DFT results

r2SCAN+rVV10 run on Co/ML-WSe2 (single adatom) at 1.5% biaxial tension finished: nearest Se neighbor distance in the transition-state geometry of the most favorable hop = 2.16 angstrom, transition-state height above the clean surface's topmost atom, for the lowest-barrier hop = 1.02 angstrom, net Bader charge at the saddle point of the lowest-energy hopping path = 0.41 e, abs(ms) of the adatom from Hirshfeld partitioning, saddle point of the lowest-barrier hop = 1.38 μ_B
r2SCAN+rVV10 run on a single Ag adatom on monolayer MoSe2 finished: distance to the closest Se atom at the energetically most favorable site = 2.82 angstrom, adatom height at the lowest-energy site, relative to the outermost atom of the clean surface = 2.09 angstrom, q_Bader at the most stable adsorption site = 0.20 e, size of the adatom's Hirshfeld spin moment at its lowest-energy binding site = 0.43 μ_B